DFT results

* InAsO2 (R-3m): DFT-r2SCAN theoretical density 6.315 g cm⁻³, average nearest-neighbor distance 2.125 Å, lattice parameter along the a axis 3.231 Å, cell parameter along the c axis 19.35 Å, average As-site bond length (2 nearest neighbors) 2.108 Å
* Au3Cu (Cmmm): DFT-r2SCAN theoretical density 16.73 g cm⁻³, average nearest-neighbor distance 2.803 Å, lattice parameter along the a axis 5.606 Å, b-axis length 7.889 Å, cell parameter along the c axis 2.938 Å, average Cu-site bond length (12 nearest neighbors) 2.844 Å
* GaAlB2P4 (Amm2): DFT-r2SCAN theoretical density 3.187 g cm⁻³, average nearest-neighbor distance 2.117 Å, lattice parameter along the a axis 3.490 Å, b-axis length 6.976 Å, cell parameter along the c axis 10.37 Å, average P-site bond length (4 nearest neighbors) 2.180 Å
* K2MgSiS4 (I-42m): DFT-r2SCAN theoretical density 2.289 g cm⁻³, average nearest-neighbor distance 2.442 Å, lattice parameter along the a axis 7.716 Å, cell parameter along the c axis 6.308 Å, average Si-site bond length (4 nearest neighbors) 2.150 Å
* HRhTe2 (Pmn2_1): r2SCAN+D3(BJ) theoretical density 6.774 g cm⁻³, average nearest-neighbor distance 2.155 Å, lattice parameter along the a axis 3.956 Å, b-axis length 8.552 Å, cell parameter along the c axis 5.204 Å, mean first-shell distance ⟨R⟩ for the Te site 2.467 Å
* Cd4MnSeTe4 (R3m): DFT-HSE06 (remark: not the ground state) theoretical density 5.421 g cm⁻³, average nearest-neighbor distance 2.764 Å, lattice parameter along the a axis 4.562 Å, cell parameter along the c axis 55.77 Å, average Mn-site bond length (4 nearest neighbors) 2.773 Å
* Zn2Cd3S2Te3 (Imm2): DFT-HSE06 theoretical density 5.320 g cm⁻³, average nearest-neighbor distance 2.538 Å, lattice parameter along the a axis 4.329 Å, b-axis length 21.50 Å, cell parameter along the c axis 6.139 Å, mean bond length at the Cd site for 4-fold coordination 2.700 Å
* HfW2Si2C5 (R3m): DFT-r2SCAN theoretical density 8.841 g cm⁻³, average nearest-neighbor distance 1.960 Å, lattice parameter along the a axis 3.198 Å, cell parameter along the c axis 42.13 Å, average W-site bond length (4 nearest neighbors) 2.049 Å
* Cu3CdZn2O6 (P3m1): DFT-PBEsol theoretical density 6.097 g cm⁻³, average nearest-neighbor distance 1.960 Å, lattice parameter along the a axis 3.212 Å, cell parameter along the c axis 16.16 Å, average Cu-site bond length (4 nearest neighbors) 1.951 Å
* Ta5Cr (P4/mmm): DFT-r2SCAN theoretical density 15.63 g cm⁻³, average nearest-neighbor distance 2.771 Å, lattice parameter along the a axis 3.208 Å, cell parameter along the c axis 9.879 Å, average Cr-site bond length (8 nearest neighbors) 2.711 Å
* ZnIn2SnN4 (I-4): DFT-r2SCAN theoretical density 6.697 g cm⁻³, average nearest-neighbor distance 2.088 Å, lattice parameter along the a axis 4.891 Å, cell parameter along the c axis 9.737 Å, average In-site bond length (4 nearest neighbors) 2.163 Å
* K2Na2Cd4BiAs3 (I4mm): DFT-r2SCAN theoretical density 5.076 g cm⁻³, average nearest-neighbor distance 2.988 Å, lattice parameter along the a axis 6.476 Å, cell parameter along the c axis 15.72 Å, mean bond length at the Bi site for 4-fold coordination 2.989 Å, mean bond length at the As site for 4-fold coordination 2.815 Å
* ordered HgS0.6Te0.4 (R3m): DFT-r2SCAN theoretical density 7.591 g cm⁻³, average nearest-neighbor distance 2.638 Å, lattice parameter along the a axis 4.371 Å, cell parameter along the c axis 53.71 Å, average Hg-site bond length (4 nearest neighbors) 2.686 Å
* TaRu5 (P-62m): DFT-r2SCAN theoretical density 13.38 g cm⁻³, average nearest-neighbor distance 2.682 Å, lattice parameter along the a axis 4.756 Å, cell parameter along the c axis 4.347 Å, average Ta-site bond length (12 nearest neighbors) 2.737 Å
* Li2Ca2BrCl5 (P1): DFT-r2SCAN theoretical density 2.408 g cm⁻³, average nearest-neighbor distance 2.538 Å, lattice parameter along the a axis 6.713 Å, b-axis length 6.748 Å, cell parameter along the c axis 7.201 Å, mean bond length at the Cl site for 4-fold coordination 2.700 Å
* HfTiN (P3m1): DFT-r2SCAN theoretical density 9.507 g cm⁻³, average nearest-neighbor distance 2.160 Å, lattice parameter along the a axis 3.125 Å, cell parameter along the c axis 4.965 Å, average Ti-site bond length (3 nearest neighbors) 2.126 Å
* Al2SSe2 (Imm2): DFT-r2SCAN theoretical density 3.332 g cm⁻³, lattice parameter along the a axis 3.828 Å, cell parameter along the c axis 5.570 Å, average Al-site bond length (4 nearest neighbors) 2.367 Å
* Li2CuNi5 (I4/mmm): DFT-r2SCAN theoretical density 7.218 g cm⁻³, average nearest-neighbor distance 2.457 Å, lattice parameter along the a axis 4.913 Å, cell parameter along the c axis 7.070 Å, mean bond length at the Cu site for 12-fold coordination 2.471 Å, mean bond length at the Ni site for 12-fold coordination 2.471 Å
* ScCu3 (Fm-3m): DFT-r2SCAN theoretical density 7.028 g cm⁻³, average nearest-neighbor distance 2.625 Å, lattice parameter along the a axis 6.061 Å, average Cu-site bond length (8 nearest neighbors) 2.625 Å
* Sr2RuAuSi2 (P-4m2): DFT-PBEsol theoretical density 6.329 g cm⁻³, average nearest-neighbor distance 2.695 Å, lattice parameter along the a axis 4.055 Å, cell parameter along the c axis 8.447 Å, average Au-site bond length (4 nearest neighbors) 2.467 Å
* SnPbGe2CSi3 (Pm): DFT-PBEsol theoretical density 5.443 g cm⁻³, average nearest-neighbor distance 2.220 Å, lattice parameter along the a axis 6.241 Å, b-axis length 4.022 Å, cell parameter along the c axis 6.909 Å, ∠(a, c) of the conventional cell 93.49 °
* NaAg3Li2Sb2 (P3m1): DFT-r2SCAN theoretical density 5.941 g cm⁻³, average nearest-neighbor distance 2.801 Å, lattice parameter along the a axis 4.754 Å, cell parameter along the c axis 8.626 Å, mean bond length at the Na site for 11-fold coordination 3.182 Å, mean bond length at the Ag site for 11-fold coordination 3.026 Å
* ordered Ba0.8Ca0.2Se (I4/mmm): DFT-r2SCAN theoretical density 4.688 g cm⁻³, average nearest-neighbor distance 3.166 Å, lattice parameter along the a axis 4.631 Å, cell parameter along the c axis 32.50 Å, average Se-site bond length (6 nearest neighbors) 3.267 Å
* SrCa2Sb2 (P-3m1): DFT-r2SCAN theoretical density 3.742 g cm⁻³, average nearest-neighbor distance 3.188 Å, lattice parameter along the a axis 5.132 Å, cell parameter along the c axis 8.003 Å, average Sb-site bond length (7 nearest neighbors) 3.306 Å
* RhBiS (P2_13): DFT-r2SCAN theoretical density 9.656 g cm⁻³, average nearest-neighbor distance 2.523 Å, lattice parameter along the a axis 6.185 Å, average Rh-site bond length (6 nearest neighbors) 2.574 Å [experimental value: density 9.88 g/cm³ (pyrite-type derivative, 298 K, X-ray density), a = 6.138 Å (pyrite-type derivative, 298 K)]
* Sr2SnO3Se (Ama2): DFT-HSE06 theoretical density 4.823 g cm⁻³, average nearest-neighbor distance 2.185 Å, lattice parameter along the a axis 8.273 Å, b-axis length 10.82 Å, cell parameter along the c axis 6.475 Å, mean first-shell distance ⟨R⟩ for the O site 1.962 Å
* FeCoSn4 (I422): DFT-r2SCAN theoretical density 8.592 g cm⁻³, average nearest-neighbor distance 2.746 Å, mean bond length at the Fe site for 10-fold coordination 2.764 Å, mean bond length at the Co site for 10-fold coordination 2.764 Å
* Mg4Se3O (P-43m): DFT-HSE06 theoretical density 3.349 g cm⁻³, average nearest-neighbor distance 2.247 Å, lattice parameter along the a axis 5.578 Å, average Se-site bond length (4 nearest neighbors) 2.555 Å
* Ti4ZnCoN2 (Amm2): DFT-r2SCAN theoretical density 5.969 g cm⁻³, average nearest-neighbor distance 2.161 Å, lattice parameter along the a axis 4.164 Å, b-axis length 2.943 Å, cell parameter along the c axis 15.61 Å, mean bond length at the Zn site for 2-fold coordination 2.450 Å
* NbTiAl10 (P312): DFT-r2SCAN theoretical density 3.554 g cm⁻³, average nearest-neighbor distance 2.785 Å, lattice parameter along the a axis 4.969 Å, cell parameter along the c axis 8.972 Å, average Ti-site bond length (12 nearest neighbors) 2.825 Å
* SnSe2 (I4/mmm): rVV10 theoretical density 5.864 g cm⁻³, average nearest-neighbor distance 2.924 Å, lattice parameter along the a axis 4.049 Å, cell parameter along the c axis 19.11 Å, mean first-shell distance ⟨R⟩ for the Se site 2.914 Å [experimental value: SnSe2 (trigonal, P-3m1): density 6.01 g/cm³]
* WVSi2 (P-6m2): DFT-r2SCAN theoretical density 8.617 g cm⁻³, average nearest-neighbor distance 2.496 Å, lattice parameter along the a axis 2.968 Å, cell parameter along the c axis 7.350 Å, average V-site bond length (6 nearest neighbors) 2.480 Å